PBEsol (partly with r²SCAN force constants) + T-matrix and Boltzmann transport predicts that the point defect Si_i in beta-gallium(III) oxide (C2/m) (+4 charge state, 1 × 10²⁰ defects per cm³, excluding scattering by free carriers, isotropic average) (remark: the same calculation in r2SCAN missed its lab check on dopants that give free carriers; the defect's scattering is probably a little low; rough, as a distortion around the defect is nearly unstable) has a phonon thermal conductivity at 300 K including only the defect's force-constant perturbation and not its mass of 8.58 W/m-K.

r²SCAN + T-matrix and Boltzmann transport predicts that Mn on Si's site in 4H-SiC (P63mc) (4H polytype, quasi-cubic (k) Si site, charge -1, 4 unpaired electrons, no free-carrier scattering, 1e20 defects/cm³, averaged over directions) (remark: this method missed its lab check on dopants that give free carriers; the defect's scattering is probably a little low; leaves out scattering by the defect's spin or reorientation; rough, as its electronic state depends on the k-points; sensitive to a small gap between the defect's levels) has a phonon thermal conductivity at 300 K with defect-induced force-constant changes but no mass difference of 197 W/m-K.

HSE06 (partly with r²SCAN force constants) + T-matrix and Boltzmann transport predicts that the point defect Al_i in ZnInGaO4 (indium gallium zinc oxide) (R3m) (ordered structure, charge state +3, phonon-carrier scattering neglected, defect concentration 1×10²⁰ cm⁻³, directionally averaged) (remark: the same calculation in r2SCAN missed its lab check on dopants that give free carriers; the defect's scattering is probably a little low; the real, disordered material conducts heat much less well) has a lattice thermal conductivity κ_L at 300 K for a boundary mean free path of 20 nm of 4.22 W/m-K, a lattice thermal conductivity κ_L at 300 K for a boundary mean free path of 100 nm of 6.35 W/m-K and a lattice thermal conductivity κ_L at 300 K for a boundary mean free path of 1000 nm of 9.87 W/m-K.

HSE06 (partly with r²SCAN force constants) + T-matrix and Boltzmann transport gives the point defect C_O in cassiterite (tin dioxide) (orientation-averaged, 1E20 defects/cm3, defect charge -1 e, 1 unpaired e⁻, free-carrier scattering not included) (remark: the same calculation in r2SCAN missed its lab check on dopants that give free carriers; leaves out scattering by the defect's spin or reorientation) a κ_lat at 300 K with the defects modeled as pure mass disorder of 47.6 W/m-K.

HSE06 (partly with r²SCAN force constants) + T-matrix and Boltzmann transport predicts that the point defect C_N in AlN (aluminum nitride) (C shifted off its lattice site (interstitial-like, adjacent vacancy), net defect charge +5, no phonon scattering by carriers, direction-averaged) (remark: the same calculation in r2SCAN missed its lab check on dopants that give free carriers; the defect's scattering is probably a little low; rough, as it's largely extrapolated to long waves; the force constants are rough) has a κ_lat(300 K) at a defect concentration of 1×10²¹ cm⁻³ of 28.9 W/m-K.

PBEsol (partly with r²SCAN force constants) + T-matrix and Boltzmann transport predicts that the point defect B_O in ZnO (zinc oxide) (q = +3, B relaxed into a vacancy–B_i-like complex, phonon–electron scattering omitted, n_def = 1 × 10^20 cm^-3, directional avg.) (remark: the same calculation in r2SCAN missed its lab check on dopants that give free carriers; the defect's scattering is probably a little low; from a small supercell, whose images affect the defect strongly; the force constants are rough) has a lattice thermal conductivity κ_L at 300 K for a boundary mean free path of 20 nm of 6.33 W/m-K, a lattice thermal conductivity κ_L at 300 K for a boundary mean free path of 100 nm of 9.34 W/m-K and a lattice thermal conductivity κ_L at 300 K for a boundary mean free path of 1000 nm of 13.0 W/m-K.